Computed values

At the r2SCAN level, an In atom (bonded to 6 O; to 5 O without the defect; 3.25 Å from the defect) at interstitial H (charge -1; as a hydroxyl; nearest metals Ga at 2.6 Å, Ga at 2.7 Å, Zn at 2.8 Å, In at 2.9 Å and In at 3.0 Å) in amorphous InGaZnO4 of low density (5.53 g/cm³) (remark: not checked against measurements; a learned potential made the glass; metals trap two of the electrons, and in HSE06 such forms are almost never as stable as charge +1; includes a lasting rearrangement of the glass; without the cell's charged background, about 0.2 eV higher per unit of positive charge; with the core hole its sign may differ) shows an initial-state In 1s binding-energy shift (relative to its element's mean in the defect-free film) of -0.06 eV and an initial-state In 1s binding-energy shift (relative to the same atom without the defect) of -0.12 eV.
At the r2SCAN level, an In atom (with a share of the trapped electrons; neighbours O at 2.08, 2.09, 2.34 and 2.46 Å; nearest metal Ga at 2.62 Å; 2.65 Å from the defect) at interstitial H (charge -1; as a hydroxyl; nearest metals Zn at 2.4 Å, Zn at 2.5 Å, In at 2.6 Å, In at 2.6 Å and In at 2.7 Å) in amorphous mixed oxide of indium, gallium and zinc in the atomic proportions 2:1:3 (remark: not checked against measurements; a learned potential made the glass; metals trap two of the electrons, and in HSE06 such forms are almost never as stable as charge +1; includes a lasting rearrangement of the glass; without the cell's charged background, about 0.2 eV higher per unit of positive charge; with the core hole its sign may differ) shows an initial-state In 1s binding-energy shift (relative to its element's mean in the defect-free film) of 0.51 eV and an initial-state In 1s binding-energy shift (relative to the same atom without the defect) of 0.12 eV.
At the r2SCAN level, an In atom (bonded to 6 O; 3.81 Å from the defect) at an O vacancy holding one H (charge -1; as H on metal; the missing O was bonded to 2 In and 2 Zn; nearest metals Zn at 1.5 Å, In at 2.1 Å, In at 2.2 Å, Zn at 2.4 Å and In at 3.4 Å) in amorphous mixed oxide of indium, gallium and zinc in the atomic proportions 2:1:1 (remark: not checked against measurements; a learned potential made the glass; it may ionize in a larger cell; metals trap two of the electrons, and in HSE06 such forms are almost never as stable as charge +1; without the cell's charged background, about 0.2 eV higher per unit of positive charge; with the core hole its sign may differ) shows an initial-state In 1s binding-energy shift (relative to its element's mean in the defect-free film) of -0.04 eV and an initial-state In 1s binding-energy shift (relative to the same atom without the defect) of 0.08 eV.
According to r2SCAN, an In atom (bonded to 5 O; to 6 O without the defect; 2.56 Å from the defect) at an O vacancy holding one H (charge +1; as H on metal; the missing O was bonded to 3 In and 1 Zn; nearest metals Zn at 1.9 Å, In at 2.2 Å, In at 2.6 Å, In at 2.7 Å and Zn at 2.7 Å) in amorphous In-Zn oxide (In:Zn = 1:1) (remark: not checked against measurements; a learned potential made the glass; without the cell's charged background, about 0.2 eV higher per unit of positive charge; with the core hole its sign may differ) has an initial-state In 1s binding-energy shift (relative to its element's mean in the defect-free film) of 0.05 eV and an initial-state In 1s binding-energy shift (relative to the same atom without the defect) of 0.26 eV.
According to r2SCAN, an In atom (bonded to 5 O; 3.87 Å from the defect) at an O vacancy (charge 0; the missing O was bonded to 4 In; nearest metals In at 2.2 Å, In at 2.2 Å, In at 2.4 Å, In at 2.4 Å and In at 3.1 Å) in amorphous mixed oxide of indium, gallium and zinc in the atomic proportions 4:2:3 (remark: not checked against measurements; a learned potential made the glass; with the core hole its sign may differ) has an initial-state In 1s binding-energy shift (relative to its element's mean in the defect-free film) of 0.00 eV and an initial-state In 1s binding-energy shift (relative to the same atom without the defect) of 0.09 eV.
At the r2SCAN level, an In atom (bonded to 5 O; 2.96 Å from the defect) at interstitial H (charge +1; as a hydroxyl; nearest metals Zn at 2.3 Å, Zn at 2.3 Å, In at 2.6 Å, In at 2.9 Å and In at 3.0 Å) in amorphous mixed oxide of indium, gallium and zinc in the atomic proportions 3:1:2 (remark: not checked against measurements; a learned potential made the glass; without the cell's charged background, about 0.2 eV higher per unit of positive charge; with the core hole its sign may differ) shows an initial-state In 1s binding-energy shift (relative to its element's mean in the defect-free film) of 0.16 eV and an initial-state In 1s binding-energy shift (relative to the same atom without the defect) of 0.40 eV.
At the r2SCAN level, an In atom (bonded to 6 O; 3.14 Å from the defect) at interstitial H (charge -1; as H on metal; nearest metals Zn at 1.7 Å, Zn at 1.7 Å, Zn at 2.4 Å, Zn at 3.1 Å and In at 3.1 Å) in amorphous mixed oxide of indium, gallium and zinc in the atomic proportions 1:3:2 (remark: not checked against measurements; a learned potential made the glass; usually not the lowest form at this charge; without the cell's charged background, about 0.2 eV higher per unit of positive charge; with the core hole its sign may differ) shows an initial-state In 1s binding-energy shift (relative to its element's mean in the defect-free film) of 0.06 eV and an initial-state In 1s binding-energy shift (relative to the same atom without the defect) of 0.01 eV.
According to r2SCAN, an In atom (bonded to 6 O; 3.65 Å from the defect) at an O vacancy holding two H (charge 0; as two H on metals; the missing O was bonded to 4 In; nearest metals In at 1.8 Å, In at 2.4 Å, In at 2.5 Å, In at 3.1 Å and In at 3.7 Å) in amorphous In2O3 (remark: not checked against measurements; a learned potential made the glass; with the core hole its sign may differ) has an initial-state In 1s binding-energy shift (relative to its element's mean in the defect-free film) of -0.35 eV and an initial-state In 1s binding-energy shift (relative to the same atom without the defect) of 0.02 eV.
According to r2SCAN, an In atom (bonded to 5 O; 3.50 Å from the defect) at interstitial H (charge +1; as a hydroxyl; nearest metals In at 2.7 Å, Ga at 2.7 Å, In at 2.7 Å, Ga at 2.8 Å and In at 2.9 Å) in amorphous In-Ga mixed oxide with a molar In-to-Ga ratio of 1:1 (remark: not checked against measurements; a learned potential made the glass; includes a lasting rearrangement of the glass; without the cell's charged background, about 0.2 eV higher per unit of positive charge; with the core hole its sign may differ) has an initial-state In 1s binding-energy shift (relative to its element's mean in the defect-free film) of 0.04 eV and an initial-state In 1s binding-energy shift (relative to the same atom without the defect) of 0.10 eV.
According to r2SCAN, an In atom (bonded to 6 O; 3.92 Å from the defect) at an O vacancy (charge +2; the missing O was bonded to 1 In and 3 Zn; nearest metals Zn at 2.0 Å, Zn at 2.3 Å, In at 2.6 Å, Zn at 2.7 Å and Zn at 3.3 Å) in amorphous In-Zn mixed oxide with a molar In-to-Zn ratio of 1:3 (remark: not checked against measurements; a learned potential made the glass; without the cell's charged background, about 0.2 eV higher per unit of positive charge; with the core hole its sign may differ) has an initial-state In 1s binding-energy shift (relative to its element's mean in the defect-free film) of -0.24 eV and an initial-state In 1s binding-energy shift (relative to the same atom without the defect) of -0.06 eV.
According to r2SCAN, an In atom (bonded to 5 O; to 6 O without the defect; 2.21 Å from the defect) at an O vacancy (charge +2; the missing O was bonded to 2 In and 1 Ga; nearest metals In at 2.0 Å, In at 2.2 Å, Ga at 2.3 Å, In at 3.6 Å and Zn at 3.8 Å) in amorphous In-Ga-Zn oxide (In:Ga:Zn = 10:1:1) (remark: not checked against measurements; a learned potential made the glass; includes a lasting rearrangement of the glass; without the cell's charged background, about 0.2 eV higher per unit of positive charge; with the core hole its sign may differ) has an initial-state In 1s binding-energy shift (relative to its element's mean in the defect-free film) of 0.28 eV and an initial-state In 1s binding-energy shift (relative to the same atom without the defect) of 0.29 eV.
According to r2SCAN, an In atom (bonded to 6 O; 3.25 Å from the defect) at interstitial H (charge +1; as a hydroxyl; nearest metals In at 2.5 Å, In at 2.6 Å, In at 2.8 Å, In at 2.9 Å and In at 2.9 Å) in amorphous In-Ga mixed oxide with a molar In-to-Ga ratio of 3:1 (remark: not checked against measurements; a learned potential made the glass; without the cell's charged background, about 0.2 eV higher per unit of positive charge; with the core hole its sign may differ) has an initial-state In 1s binding-energy shift (relative to its element's mean in the defect-free film) of 0.08 eV and an initial-state In 1s binding-energy shift (relative to the same atom without the defect) of 0.07 eV.